Calculations on the BaNiF₆ (112̄0)/rhombohedral Al₂O₃ (0001) heterojunction with r2SCAN+rVV10 with HSE06 band edges yield a valence-band offset (BaNiF₆ minus Al₂O₃) of -2.35 eV and a conduction-band offset (BaNiF₆ minus Al₂O₃) of -6.57 eV.

Calculations on NbAu₂ (112̄0) covered by Fe₂B (101) with r2SCAN+rVV10 yield a work of separation W_sep of 3.71 J m⁻², a closest atomic contact across the interface of 2.28 Å and a contact potential difference V_CPD of -0.928 eV.

Calculations on CaF₂ (110) covered by SrTa₂O₆ (001), coincidence cell 2 with r2SCAN+rVV10 yield a work of separation W_sep of 0.924 J m⁻², a closest atomic contact across the interface of 2.20 Å and an interface dipole of 0.951 eV.

Calculations on the BiSe₂ (101̄)/Pr₂O₂Te (101) heterojunction with r2SCAN+rVV10 with HSE06 band edges (remark: 4f levels left out) yield a valence-band offset (BiSe₂ minus Pr₂O₂Te) of -0.417 eV and a conduction-band offset (BiSe₂ minus Pr₂O₂Te) of -1.72 eV.

Calculations on cubic TaN (100) covered by NiB (010) with r2SCAN+rVV10 yield a work of separation W_sep of 2.42 J m⁻², a closest atomic contact across the interface of 2.44 Å and a contact potential difference V_CPD of 2.05 eV.

Calculations on R-3 ZnSnF6(01-12) on P63/mmc MoSe2(0001) with r2SCAN+rVV10 yield a work of separation W_sep of 0.195 J m⁻², a closest atomic contact across the interface of 2.95 Å and an interface dipole of 0.398 eV.

Calculations on Ba₂Bi₂O₅ (101̄) covered by TiRu (111) with r2SCAN+rVV10 (remark: this method failed a lab check: work of separation) yield a work of separation W_sep of 3.28 J m⁻².

Calculations on NbRuSb (110) covered by Cu₂O (110) with r2SCAN+rVV10 yield a work of separation W_sep of 2.38 J m⁻², a closest atomic contact across the interface of 2.05 Å and an interface dipole of -0.586 eV.

Calculations on ScVO₄ (101) covered by Al (100) with r2SCAN+rVV10 yield a closest atomic contact across the interface of 1.85 Å and an interface dipole of 0.745 eV.

With r2SCAN+rVV10, we obtain for hexagonal GaN (112̄0) covered by DyH₂ (110), coincidence cell 3 (remark: this method failed a lab check: work of separation) a work of separation W_sep of 1.59 J m⁻².

With r2SCAN+rVV10, we obtain for MoO₃ (100) covered by SrN₂O₆ (100) a work of separation W_sep of 0.215 J m⁻², a closest atomic contact across the interface of 2.57 Å and an interface dipole of 0.654 eV.

Calculations on Co3Si [Fm-3m] with DFT (r2SCAN) yield an enthalpy of formation of -0.24 eV atom⁻¹.

Calculations on Ca₂Si (011) covered by LiTa₃O₈ (110), coincidence cell 2 with r2SCAN+rVV10 yield a work of separation W_sep of 1.18 J m⁻², a closest atomic contact across the interface of 2.18 Å and an interface dipole of 2.76 eV.

With a dielectric-dependent hybrid + SOC, we obtain for the junction between BiAl0.5Lu0.5O3 and KNbO3 on K0.5Na0.5SbO3(001) (remark: this method failed a lab check: barrier for electrons) a conduction-band offset (KNbO₃ minus BiAl₀.₅Lu₀.₅O₃) of -0.852 eV.

Calculations on InGaP₂ (100) [zincblende (110)] covered by CuCrO₂ (11̄02), coincidence cell 2 with r2SCAN+rVV10 yield a work of separation W_sep of 0.713 J m⁻², a closest atomic contact across the interface of 2.28 Å and an interface dipole of -0.168 eV.

With DFT (r2SCAN), we obtain for a (110)-oriented Nd₂ScSi₂ surface [P4/mbm, tetragonal] a surface formation energy of 1.38 J m⁻².

With DFT (r2SCAN), we obtain for Dy3Ni6Si2 [Im-3m] a mass per unit volume of 9.04 g/cm³, a decomposition energy (negative if stable) of -13 meV per atom and a density of states at the Fermi energy of 0.26 per eV per atom.

Calculations on Os(0001) on Ti-ended Ti2SC(0001) (211 MAX structure) with r2SCAN+rVV10 yield a work of separation W_sep of 5.58 J m⁻², a work of adhesion (limited to the metal's work of cohesion) of 5.58 J m⁻², a contact angle θ of 57.9 ° and an interfacial distance of 2.27 Å.

With r2SCAN+rVV10, we obtain for RuS₂ (100) covered by GaP (110), coincidence cell 2 a work of separation W_sep of 1.20 J m⁻², a closest atomic contact across the interface of 2.25 Å and an interface dipole of 0.291 eV.

With r2SCAN+rVV10, we obtain for chalcopyrite-ordered GaSb₀.₅As₀.₅ a shear modulus μ of 41 GPa and an elastic modulus (E) of 101 GPa.

Calculations on amorphous Al0.7Ca0.3O1.35 on GaN with r2SCAN with hybrid band edges (remark: a learned potential made the glass) yield a ΔEv (hole barrier) of 1.40 eV.

With r2SCAN+rVV10 with HSE06 band edges, we obtain for the Cs₂HgO₂ (110)/La₂SiO₅ (101̄) heterojunction a valence-band offset (Cs₂HgO₂ minus La₂SiO₅) of 0.965 eV and a conduction-band offset (Cs₂HgO₂ minus La₂SiO₅) of -1.87 eV.

Calculations on cubic SrZrO₃ (100) covered by Ge (100) with r2SCAN+rVV10 yield a closest atomic contact across the interface of 1.94 Å and an interface dipole of 3.05 eV.

With r2SCAN+rVV10, we obtain for TiN (100) covered by PtTe₂ (0001) a work of separation W_sep of 0.797 J m⁻², a closest atomic contact across the interface of 2.96 Å and a contact potential difference V_CPD of 1.73 eV.

With r2SCAN+rVV10 with HSE06 band edges, we obtain for the BaGeO₃ (001)/InP (100) heterojunction a valence-band offset (BaGeO₃ minus InP) of -3.19 eV and a conduction-band offset (BaGeO₃ minus InP) of 0.935 eV.

With r2SCAN+rVV10, we obtain for Cu₃TaSe₄ (110) covered by Rh₂P (110) (remark: this method failed a lab check: work of separation) a work of separation W_sep of 1.18 J m⁻².

Calculations on ScPtSb (110) covered by Na (110) with r2SCAN+rVV10 yield a closest atomic contact across the interface of 2.86 Å and an interface dipole of -1.23 eV.

With r2SCAN+rVV10 with HSE06 band edges, we obtain for the KBr (110)/ThNiSn (110) heterojunction, coincidence cell 3 a valence-band offset (KBr minus ThNiSn) of -4.59 eV and a conduction-band offset (KBr minus ThNiSn) of 0.689 eV.

Calculations on La₂Sn₂O₇ (100) covered by Al (100) with r2SCAN+rVV10 yield a closest atomic contact across the interface of 1.77 Å.

With r2SCAN+rVV10, we obtain for P63/mmc AuSn(0001) on Pm-3m YMg(110) a work of separation W_sep of 2.68 J m⁻², a closest atomic contact across the interface of 2.54 Å and a contact potential difference V_CPD of 0.717 eV.

Calculations on Ni(001) on SrHfO3(001) (orthorhombic perovskite structure) with r2SCAN+rVV10 (remark: this method failed a lab check: a work of adhesion's change between two substrates) yield a work of separation W_sep of 1.79 J m⁻², a work of adhesion (limited to the metal's work of cohesion) of 1.79 J m⁻² and a contact angle θ of 113 °.

With r2SCAN+rVV10, we obtain for CaS (100) covered by tetragonal PbTiO₃ (100) a work of separation W_sep of 1.74 J m⁻², a closest atomic contact across the interface of 2.43 Å and an interface dipole of -0.280 eV.